{"compound": "N3 Ta2 V1", "space_group": "R32, No. 155", "method": "DFT (PBEsol)", "polycrystalline longitudinal sound velocity [km/s]": 7.378, "transverse sound velocity vt of the polycrystalline aggregate [km/s]": 4.431, "elastic Debye temperature θD [K]": 678.5}
{"compound": "Ca6 Hf1 O8", "space_group": "Fm3̄m, No. 225", "method": "MACE-MPA-0 (machine-learned potential)", "polycrystalline longitudinal sound velocity [km/s]": 6.886, "transverse sound velocity vt of the polycrystalline aggregate [km/s]": 4.090, "elastic Debye temperature θD [K]": 549.4}
{"compound": "C8 Ge4 Si1 Sn3", "space_group": "Fmm2, No. 42", "method": "PET-OMat-S (machine-learned potential)", "polycrystalline longitudinal sound velocity [km/s]": 7.169, "transverse sound velocity vt of the polycrystalline aggregate [km/s]": 4.443, "elastic Debye temperature θD [K]": 613.4}
{"compound": "Cd1 Hg1 S4 Zn2", "space_group": "Pm, No. 6", "method": "DFT (PBEsol)", "polycrystalline longitudinal sound velocity [km/s]": 4.271, "transverse sound velocity vt of the polycrystalline aggregate [km/s]": 2.072, "elastic Debye temperature θD [K]": 247.1}
{"compound": "Ba3 Cl4 Eu1 H4", "space_group": "I4mm, No. 107", "method": "DFT (r2SCAN)", "polycrystalline longitudinal sound velocity [km/s]": 3.803, "transverse sound velocity vt of the polycrystalline aggregate [km/s]": 2.136, "elastic Debye temperature θD [K]": 251.7}
{"compound": "Ag1 Al3 Co1 Ni1", "space_group": "I4/mmm, No. 139", "method": "DFT (PBEsol)", "polycrystalline longitudinal sound velocity [km/s]": 5.873, "transverse sound velocity vt of the polycrystalline aggregate [km/s]": 2.994, "elastic Debye temperature θD [K]": 425.2}
{"compound": "Ba1 Ca1 S4 Sr2", "space_group": "Cmmm, No. 65", "method": "GAM", "polycrystalline longitudinal sound velocity [km/s]": 4.993, "transverse sound velocity vt of the polycrystalline aggregate [km/s]": 2.946, "elastic Debye temperature θD [K]": 318.3}
{"compound": "Co1 O6 Sr2 V1", "space_group": "Fm3̄m, No. 225", "method": "DFT (PBEsol)", "polycrystalline longitudinal sound velocity [km/s]": 7.518, "transverse sound velocity vt of the polycrystalline aggregate [km/s]": 4.220, "elastic Debye temperature θD [K]": 634.4}